## Y4PdZn2Al in R-3m
r2SCAN meta-GGA results
DOS near E$_F$ (about ±0.2 eV): 0.576 states/eV per atom